Simulation summary

1. Zr2NbTiSi4 in Pm, #6: DFT (PBEsol) elastic-constant Debye temperature TD 556.1 K